Calculations on Al$_{3}$NiMg$_{2}$ (space group No. 194) with GGA-PBEsol yield a bulk modulus of 86 GPa.
Calculations on Sn$_{2}$Pb$_{3}$MgTe$_{6}$ (space group No. 12) with GGA-PBEsol yield a bulk modulus of 46 GPa.
Calculations on Cd2Mg2ZnSe5 (space group R3m) with PET-MAD-S 1.6 (machine-learned potential) yield a bulk modulus of 50 GPa.
With SevenNet-0 (machine-learned potential), we obtain for Mg3AgGa2Al3 (space group P-62m) a bulk modulus of 61 GPa.